r2SCAN with HSE06 band edges gives a C-for-As substitution in Ca3Cu2Zn2As4 (calcium copper zinc arsenide) [P-3m1] (Wyckoff position 2d (1/3, 2/3, 0.39)) an acceptor ionization energy (0/-) of 0.01 eV and a (0/-) CTL below the CBM of 0.66 eV.
r2SCAN gives N on O's site next to Nb on Zr's site in monoclinic ZrO2 [P21/c] a (3+/0) CTL above the VBM of 0.77 eV, an acceptor ionization energy (0/-) of 3.66 eV and a (-/2-) CTL above the VBM of 4.06 eV.
r2SCAN with HSE06 band edges predicts that O vacancy in LaCO [C2/m] (remark: further charges may be stable) has a (2+/+) CTL above the VBM of 2.98 eV and a (2+/+) CTL below the CBM of 1.44 eV.
r2SCAN+rVV10 with HSE06 band edges gives Zr on La's site in BaLaAuTeSe2 [Cmcm] (remark: further charges may be stable) a (+/0) CTL above the VBM of 1.13 eV and a donor ionization energy (+/0) of 0.63 eV.
r2SCAN with HSE06 band edges predicts that Al on Ge's site in kesterite Cu2ZnGeS4 [I-4] has an acceptor ionization energy (0/-) of 0.07 eV and a (0/-) CTL below the CBM of 1.83 eV.
r2SCAN with HSE06 band edges gives an O-for-As substitution in Cd2Si2AsP3 [C2] (remark: further charges may be stable) a (+/-) CTL above the VBM of 1.56 eV and a (+/-) CTL below the CBM of 0.35 eV.
r2SCAN with HSE06 band edges gives a Sb-for-Ge substitution in Sr3Ge2B6O16 [P-1] an acceptor ionization energy (0/-) of 3.58 eV and a (0/-) CTL below the CBM of 3.03 eV.
r2SCAN with HSE06 band edges gives a S interstitial in hexagonal gallium sesquisulfide a (2+/+) CTL above the VBM of 0.42 eV, a (2+/+) CTL below the CBM of 2.51 eV, a (+/0) CTL above the VBM of 0.72 eV, a donor ionization energy (+/0) of 2.21 eV, a (0/2-) CTL above the VBM of 2.03 eV and a (0/2-) CTL below the CBM of 0.90 eV.
r2SCAN with HSE06 band edges gives a Sn vacancy in Al2Sn(BO3)2F2 [I41/amd] (remark: further charges may be stable) a (-/2-) CTL above the VBM of 2.91 eV and a (-/2-) CTL below the CBM of 2.42 eV.
r2SCAN with HSE06 band edges predicts that a Zr-for-Y substitution in yttrium trifluoride [P63/m] has a (2-/3-) CTL above the VBM of 9.96 eV and a (2-/3-) CTL below the CBM of 0.47 eV.
HSE06 gives Be on Ga's site next to N on O's site in beta-Ga2O3 [C2/m] (remark: Be_Ga–N_O(+1) is lower with its parts further apart) a (+/-) CTL above the VBM of 2.09 eV and a (+/-) CTL below the CBM of 2.10 eV.
r2SCAN with HSE06 band edges predicts that a N interstitial in Ge2ON2 [Cmc21] (remark: further charges may be stable) has a (3+/+) CTL above the VBM of 0.96 eV, a (3+/+) CTL below the CBM of 3.47 eV, a (+/0) CTL above the VBM of 1.17 eV, a donor ionization energy (+/0) of 3.26 eV, an acceptor ionization energy (0/-) of 3.77 eV and a (0/-) CTL below the CBM of 0.66 eV.
r2SCAN with HSE06 band edges predicts that a Sr vacancy in SrSi7P10 [P1] (remark: further charges may be stable) has a (-/2-) CTL above the VBM of 0.75 eV and a (-/2-) CTL below the CBM of 0.61 eV.
HSE06 predicts that a Mo-for-Si substitution in 3C-silicon carbide has a (2+/+) CTL above the VBM of 0.67 eV, a (2+/+) CTL below the CBM of 1.56 eV, a (+/0) CTL above the VBM of 1.29 eV and a donor ionization energy (+/0) of 0.94 eV.
HSE06 gives a Zn-for-Y substitution in cubic yttria (remark: the host may rearrange around Zn_Y(+1); the host may rearrange around Zn_Y(+2)) a (2+/+) CTL above the VBM of 0.21 eV and a (2+/+) CTL below the CBM of 5.45 eV.
r2SCAN with HSE06 band edges gives Sn vacancy in Zn2SnSiN4 [Pmn21] a (3+/2+) CTL above the VBM of 0.74 eV, a (3+/2+) CTL below the CBM of 1.81 eV, a (-/2-) CTL above the VBM of 1.67 eV and a (-/2-) CTL below the CBM of 0.88 eV.
HSE06 gives a S vacancy in Mg3Se2S [Cc] (remark: further charges may be stable) a (2+/0) CTL above the VBM of 1.98 eV and a (2+/0) CTL below the CBM of 1.87 eV.
DD-RSH-CAM gives a S-for-F substitution in lithium hexafluorotantalate [R-3] (remark: further charges may be stable) a (3+/+) CTL above the VBM of 6.54 eV, a (3+/+) CTL below the CBM of 6.49 eV, a (+/0) CTL above the VBM of 7.01 eV, a donor ionization energy (+/0) of 6.01 eV, an acceptor ionization energy (0/-) of 8.74 eV and a (0/-) CTL below the CBM of 4.29 eV.
r2SCAN+rVV10 with HSE06 band edges gives an O-for-Sb substitution in 2H-gallium antimonide (remark: further charges may be stable) a (+/-) CTL above the VBM of 0.13 eV and a (+/-) CTL below the CBM of 0.61 eV.
HSE06 predicts that a vanadium-for-Zn substitution in Y2ZnS4 (yttrium zinc sulfide) [Pnma] has a (2+/+) CTL above the VBM of 0.37 eV, a (2+/+) CTL below the CBM of 3.01 eV, a (+/0) CTL above the VBM of 1.88 eV, a donor ionization energy (+/0) of 1.50 eV, an acceptor ionization energy (0/-) of 3.26 eV and a (0/-) CTL below the CBM of 0.13 eV.
DD-RSH-CAM predicts that a Nb-for-Zr substitution in K2ZrGe2O7 [C2/c] has a (+/0) CTL above the VBM of 5.14 eV, a donor ionization energy (+/0) of 2.81 eV, a (0/3-) CTL above the VBM of 7.10 eV and a (0/3-) CTL below the CBM of 0.85 eV.
HSE06 predicts that a N-for-O substitution in ordered Sn0.5Ge0.5O2 [I41md] (Wyckoff position 8b at (0, 0.19, 0.73)) has an acceptor ionization energy (0/-) of 2.21 eV and a (0/-) CTL below the CBM of 0.85 eV.
HSE06 gives an interstitial H atom in sodium metaphosphate [P-1] a (+/-) CTL above the VBM of 4.35 eV and a (+/-) CTL below the CBM of 2.85 eV.
r2SCAN predicts that Mg on Hf's site next to Ti on Hf's site in HfO2 [Pca21] (remark: the host may rearrange around Mg_Hf–Ti_Hf(+1); a lower state of Mg_Hf–Ti_Hf(+1) may be missing; the host may rearrange around Mg_Hf–Ti_Hf(0)) has a (+/0) CTL above the VBM of 0.02 eV.